First-principles data

Crystal & Symmetry & Case & Theory & Remark & Change in the rigid work of separation per Pt atom (from the pure crystal's) [eV] & Peak traction (in rigid separation) [GPa] & Relative change in the peak traction (from the pure crystal's) [%] \\
\hline
TiN & Fm-3m & decohesion at a (100) layer of platinum atoms substituting for titanium, Pt sheet, 2.79 per nm² or 1 per 4 primitive cells of the plane, charge-balanced cell, separation between atomic planes 2.12 Å apart, outermost atoms Ti and N on either side & r²SCAN & not checked against measurements & -1.51 & 24.4 & -23.7 \\